Compound & Space group & Method & Result \\
\hline
potassium borohydride & No. 216 & r²SCAN, for one domain at 0 K & magnitude of the longitudinal piezoelectric coefficient d_33 along c 0.0 pC/N \\
KHoTi2O6 & No. 26 & PBEsol, for one domain at 0 K & magnitude of the longitudinal piezoelectric coefficient d_33 along c 16.5 pC/N \\
rhombohedral perovskite cesium germanium trichloride & - & PBEsol, for one domain at 0 K & magnitude of the longitudinal piezoelectric coefficient d_33 along c 29.4 pC/N \\
BaCl2 & P-62m & r²SCAN, for one domain at 0 K & magnitude of the longitudinal piezoelectric coefficient d_33 along c 0.0 pC/N \\
Na2GeBr4 & No. 42 & r²SCAN+rVV10, for one domain at 0 K & magnitude of the longitudinal piezoelectric coefficient d_33 along c 6.2 pC/N \\
KI2O5F & No. 7 & r²SCAN+rVV10, for one domain at 0 K & magnitude of the longitudinal piezoelectric coefficient d_33 along c 21.1 pC/N \\
LiHoCu2Cl6 & No. 31 & r²SCAN, for one domain at 0 K & magnitude of the longitudinal piezoelectric coefficient d_33 along c 4.4 pC/N \\
Ba2CaI3Br3 & No. 189 & r²SCAN+rVV10, for one domain at 0 K & magnitude of the longitudinal piezoelectric coefficient d_33 along c 0.0 pC/N \\
DyGeBO5 & No. 144 & PBEsol, for one domain at 0 K & magnitude of the longitudinal piezoelectric coefficient d_33 along c 2.9 pC/N \\
TiPN3 & Amm2 & r²SCAN, for one domain at 0 K & magnitude of the longitudinal piezoelectric coefficient d_33 along c 4.7 pC/N \\
Li2HgBr4 & Pmn21 & r²SCAN+rVV10, for one domain at 0 K & magnitude of the longitudinal piezoelectric coefficient d_33 along c 20.1 pC/N \\
Li2HgCl4 & No. 121 & PBEsol, for one domain at 0 K & magnitude of the longitudinal piezoelectric coefficient d_33 along c 0.0 pC/N \\
LiSrIBr2 & No. 194 & a symmetry test for piezoelectricity & magnitude of the longitudinal piezoelectric coefficient d_33 along c 0.0 pC/N; maximum thickness-mode coupling k_t² for longitudinal bulk acoustic waves 0.0 %; largest d_33 over all crystal orientations 0.0 pC/N; e_33,max 0.00 C/m2; largest transverse piezoelectric stress coefficient e31,f of a film clamped in plane 0.00 C/m2; maximum longitudinal piezoelectric voltage coefficient 0 mV m/N \\
barium oxychloride & No. 186 & r²SCAN+rVV10, for one domain at 0 K & magnitude of the longitudinal piezoelectric coefficient d_33 along c 14.0 pC/N \\
Ba2HfWO7 & Ama2 & r²SCAN+rVV10, for one domain at 0 K & magnitude of the longitudinal piezoelectric coefficient d_33 along c 9.3 pC/N \\
Ti(SeO3)2 & No. 4 & PBEsol, for one domain at 0 K & magnitude of the longitudinal piezoelectric coefficient d_33 along c 0.0 pC/N \\